DFT results

- Ta3Cr (Immm): MS-PBEl density of states within about 0.2 eV of the Fermi energy 0.949 states/eV per atom, Fermi-surface average of v$_F$ 4.259 10⁵ m/s